First-principles data

Task: estimate the HSE06 on r2SCAN geometries result for an O atom (bonded to 2 In and 1 Zn; 3.50 Å from the defect) at an O vacancy holding one H (charge +1; as H on metal; the missing O was bonded to 1 In, 1 Ga and 1 Zn; nearest metals Ga at 1.5 Å, Zn at 2.4 Å, In at 3.3 Å, Zn at 3.4 Å and Zn at 3.4 Å) in InGaZnO4 in a low-density amorphous state at 5.24 g/cm³ (remark: such values missed their lab check; a learned potential made the glass).
Answer: ¹⁷O C_Q 4.65 MHz